Sr2HfBiO6 (space group P21/c), (010) surface, 8.9 Å film by WC (remark: doubtful: it includes the strain energy of another functional's geometry) → surface energy 0.99 J/m²
trigonal Sr3FeSn2O9 (space group P-3m1) by r²SCAN → net magnetic moment 0.27 μB per atom
(10-10) C14 YRu2 surface, 4.5 Å film by MS1 → work function 2.97 eV
Zr4CN (space group I41md), (110) surface, 10.8 Å film by HSE → work function 3.02 eV
alpha-caesium tetraiodocadmate (space group P21/m), neutral I vacancy (V_I) (4-fold site), 28-atom cell by GGA-PBEsol → mean outward shift of the defect site's first shell of neighbours -0.519 Å, largest shift of a host atom 0.560 Å
tetragonal Nb2Fe (space group I4/mcm) by TASK → density of states within about 0.2 eV of the Fermi level 0.898 states/eV per atom
tetragonal YAl6 (space group P4/nbm) by DFT-LDA → density of states within about 0.4 eV of the Fermi level 0.292 states/eV per atom
tetragonal CsAgF3 (space group I4/mcm), substitutional O impurity at the F site (O_F) (5-fold site), 8.33% O by GGA-PBEsol → density of states within about 0.4 eV of the Fermi level 0.444 states/eV per atom
Cu8In3Sn (space group Cm), neutral Cu vacancy (site 4 of 4), 36-atom cell, from the pure elements by GGA-PBEsol → formation energy 0.90 eV
orthorhombic MnPd4Zn3 (space group Pmmm) by r²SCAN → lattice constant a 3.409 Å, lattice constant b 4.088 Å, lattice constant c 8.149 Å, density 9.898 g/cm³, mean distance to the nearest neighbour 2.649 Å, mean distance from Pd to its 12 nearest neighbours 2.734 Å
orthorhombic ZrTa7Co2Ni2 (space group Cmm2) by GGA-PBEsol → density of states within about 0.4 eV of the Fermi level 0.917 states/eV per atom, energy of mixing from Ta4CoNi and Zr4CoNi in the Cmme structure 8.899 meV/atom
monoclinic PbSnSSe (space group P21/m) by GGA-PBEsol → bulk modulus 56 GPa